DFT results

| Formula | System | Theory | Remark | Result |
|---|---|---|---|---|
| a regular Si-Si bond near the interface of SiO2 on Si0.75Ge0.25(001) strained to Si | 1.6 Å into the Si0.75Ge0.25 from interface 1, total charge 0, reaction: Si-Si + HF → Si-F + H-Si | r²SCAN + transition-state theory with a kT/h prefactor | one path at one site in one model; the products have a lower arrangement; not checked against measurements | log10(k_rev/s⁻¹) with zero-point energy correction at 125 °C -6.4; log10(k_rev/s⁻¹) with zero-point energy correction at 400 °C 1.7 |
| amorphous SiO2 with 4.1 OH per nm² | band of the symmetric C-H stretch of CH3 bonded to Si (3 modes per cell) at the reacting site after the step O-H* + SiMe3(OEt) → O-SiMe3* + EtOH, 1.5 nm² cell | GGA-PBEsol | such values missed their lab check in r2SCAN+rVV10; one small patch, and a learned potential made the glass; the product may have lower forms | intensity-weighted ⟨ν̃_harm⟩ 2950 cm-1 |
| O vacancy near the interface of La-doped HfO2/SiO2 on Si(001) | 1.8 Å into the amorphous HfO2 from interface 2, the first interface of SiO2 with HfO2, total charge +1, reaction: H in the O vacancy → the vacancy + H on a nearby anion | r²SCAN | one path at one site in one model; the products have a lower arrangement; not checked against measurements | reverse energy barrier 0.69 eV; energy difference between final and initial states, E_f − Ei 2.45 eV |
| reaction Rh(cod)(Cp)* → Rh(cyclo[CH2CH2CHCHCH2CHCHCH])(Cp)* + H* on Rh(111) precovered with 1.3 (Cp) per nm² | 1.57 nm² cell, cod: 1,5-cyclooctadiene | harmonic transition-state theory on RPBE//rev-vdW-DF2 | any barrier to entering the layer is left out; may be too fast, as any rise to the separated fragments isn't counted | log₁₀ of the reaction probability per gas-surface collision at 300 °C, without blocking by the layer -16.1 |
| Ru(0001) slab with an ordered (2×2) overlayer of O adatoms in threefold hcp positions (¼ monolayer) | surface O atom (bonded to 3 Ru, and to Al of the adsorbate; 0.1 Å above the adsorbate-free surface's top heavy atom) beside intact adsorbed AlMe3, coverage = 0.99/nm2 | r²SCAN on r²SCAN+rVV10 geometries | partly dissociated, with a bond stretched by over 18%; at best metastable, as a reacted form is lower | O Bader charge (ground state) -1.14 e; QTAIM charge of O in the presence of the core hole, including the hole's charge -0.80 e |
| gaseous [GaBr3]2 | name: gallium tribromide dimer | B2GP-PLYP-D3(BJ)//ωB97X-D3(BJ) | not checked against measurements | adiabatic IP 9.51 eV; vertical first electron affinity 0.97 eV; adiabatic electron affinity including structural rearrangement of the anion 2.41 eV; vertical detachment energy (VDE) of the structurally rearranged anion 4.69 eV |
| gaseous HfCp2H | name: bis(cyclopentadienyl)hydridohafnium | ωB97M-V//ωB97X-D3(BJ) | not checked against measurements | vertical ionization energy 5.70 eV; adiabatic IP 5.65 eV |
| Pca21-phase ZrO2 doped with 3.12% La and 3.12% Al (cation-site basis) and containing 1.56% compensating O vacancies (O-site basis) | 0 GPa, Zr30LaAlO63 quasirandom supercell, single configuration, single domain, 1-axis on the long axis, 3-axis on the polarization vector as defined from cubic fluorite | GGA-PBEsol | not checked against measurements | piezoelectric charge constant d33 -3.3 pm/V; piezoelectric charge constant d31 -1.5 pm/V; piezoelectric charge constant d32 -4.1 pm/V; piezoelectric charge constant d15 -2.5 pm/V; piezoelectric charge constant d24 8.0 pm/V; substrate-clamped piezoelectric response d33,f along c -5.14 pm/V |
| silicon substituted for scandium at the coincidence-site-lattice (CSL) interface of Al3Sc(111) and Ru(0001) | one impurity atom per 0.87 nm², near-coincidence match of 3:13 surface cells, in-plane rotation 16.1°, misfit accommodated by straining the ruthenium 2.7% and 2.7% | RPBE | the same calculation in r2SCAN missed its lab check; an idealized interface, with no sites tried inside the Ru; the conductor would break within itself first | Rice-Wang embrittlement energy per solute atom, signed negative for embrittlers and positive for cohesion enhancers, solute ending up on the Ru fracture surface 0.07 eV |
| gas-phase dissociative ionization e⁻ + RhCp(SMe2) → Rh(SMe2)⁺ + Cp + 2 e⁻ | - | PBE0-D3(BJ)//ωB97X-D3(BJ) | not checked against measurements; a ground state's spin is unsure | thermodynamic energy threshold E_thr at 0 K 9.27 eV |
| amorphous 2:1:1 indium-gallium-zinc oxide | O atom (neighbours Zn at 1.96 Å (which has 4 O), In at 2.09 Å (6 O), In at 2.10 Å (6 O)), defect-free quenched configuration #2, spectral broadening 1 eV, measured ZnO peak used as the energy calibration standard | r²SCAN with a full core hole | such values missed their lab check; a learned potential made the glass | O K-edge absorption onset at a cross section of 0.25 Mb 531.42 eV; centroid energy of the O K-edge absorption spectrum between 528 and 548 eV 538.21 eV; photon energy of the 1st of 2 absorption maxima at the oxygen K edge 533.5 eV; energy of the 2nd of 2 maxima in the oxygen K-edge X-ray absorption spectrum 537.5 eV |
| W(110) (clean surface) | reaction HfCl4 → HfCl3* + Cl* at a full inhibitor layer of (dimethylamino)trimethylsilane (bound by SiMe3(NMe2) → SiC5H14N* + ½ H2; 2.0 per nm²), less one molecule per cell,, 10 Pa gas pressure, 1.48 nm² cell | transition-state theory on optB88-vdW//r²SCAN+rVV10 | not checked against measurements; the product can fall back, so it assumes a further step that takes 1 s; with estimated vibrations | log10 of the net rate per site in s⁻¹ at 150 °C, for this reaction in the absence of competing ones -2.7; log10 of the net rate per site in s⁻¹ at 250 °C, for this reaction in the absence of competing ones -2.1; log10 of the net rate per site in s⁻¹ at 350 °C, for this reaction in the absence of competing ones -1.7 |
| amorphous 1:3:6 indium-gallium-zinc oxide | Zn atom (neighbours O at 1.91, 1.96, 1.98 and 2.01 Å; nearest metal Zn at 2.86 Å; 3.26 Å from the defect) at interstitial H (charge 0; as H on metal; nearest metals Ga at 1.8 Å, Ga at 2.5 Å, Zn at 2.7 Å, Zn at 3.1 Å and Zn at 3.3 Å) | LAK on r²SCAN geometries | a learned potential made the glass; this form is never the stable one in HSE06 | Ns↑ − Ns↓ in the atom's PAW sphere -0.002 electrons; p component of the local spin magnetization in the PAW sphere -0.002 electrons; local d spin magnetization in the PAW sphere 0.007 electrons |
| GaH2⁺ formation from gas-phase GaH2I (e⁻ + GaH2I → GaH2⁺ + I + 2e⁻) | - | PBE0-D3(BJ)//ωB97X-D3(BJ) | not checked against measurements | thermodynamic energy threshold E_thr at 0 K 10.33 eV |
| free pair of neutral zinc and antimony atoms | lowest state found, E(AB) − E(A) − E(B) | scalar-relativistic Hartree-Fock | not checked against measurements | two-body interaction energy at 2.2 Å separation 1.500 eV; two-body interaction energy at 2.4 Å separation 0.625 eV; two-body interaction energy at 2.6 Å separation 0.277 eV |
| antiparallel bilayer of MgCl2 on H-MoTe2 with its upper layer shifted 7/12 of the cell's long diagonal from AbA AcB stacking | sites lettered from the bottom, anions in capitals, strained to a common lattice, AbA BaC is at 1/3 | r²SCAN+rVV10 | not checked against measurements | energy measured from that of the AbA BaC registry 11.03 meV per unit cell; vertical separation between the closest atomic planes of neighboring layers 3.551 Å; change in electrostatic potential from the bottom vacuum to the top vacuum 157.7 mV |